Simulation summary

crystal, space group, method, ΔE_mix vs. P4mm RbKCa2Sb2 and P4mm CsKCa2Sb2 [meV/atom]
CsRbK2Ca4Sb4, I4mm, DFT (PBEsol), 0.264